compound & symmetry & system & theory & formation energy [eV] \\
\hline
Cd3HgZn4S8 & Pm & neutral Hg-on-Zn antisite (site 3 of 4), 32-atom cell, from the pure elements & GGA-PBEsol & 1.1 \\